DFT results

DD-PBE0 on HSE06 geometries run on rutile tin dioxide (space group P4_2/mnm), Mo_Sn, charge +1, spin 1/2, about D2h symmetry, nucleus: Mo with 6 O at 1.94 to 1.99 Å, part of the defect and with the most spin (remark: not checked against measurements; the sign means little, as η is near 1) finished: quadrupole coupling eQVzz/h of ⁹⁵Mo = -5.14 MHz
r²SCAN on HSE06 geometries run on wurtzite aluminum nitride (space group P6_3mc), Mo_Al, charge -1, spin 2, about C1 symmetry, nucleus: Mo with 4 N at 2.11 to 2.18 Å, part of the defect and with the most spin (remark: not checked against measurements) finished: quadrupole coupling eQVzz/h of ⁹⁵Mo = -11.3 MHz
DD-PBE0 on HSE06 geometries run on tetragonal strontium titanate (space group I4/mcm), Mo_Ti, charge -1, spin 3/2, about C4h symmetry, nucleus: Mo with 6 O at 2.02 Å, part of the defect and with the most spin (remark: not checked against measurements; some of the distortion may be the host's own) finished: quadrupole coupling eQVzz/h of ⁹⁵Mo = -0.07 MHz